With HSE03, we obtain for a neutral S vacancy (site 2 of 2) in Mg2SSe (R3m) (32-atom cell) a calculated widest gap near the Fermi level of 1.877 eV and a calculated gap between filled and empty levels of 1.877 eV.
Calculations on the (100) surface of WCoSi (Pnma) (6.0 Å film) with PW91 (remark: doubtful: it includes the strain energy of another functional's geometry) yield a surface energy of 3.0 J/m2.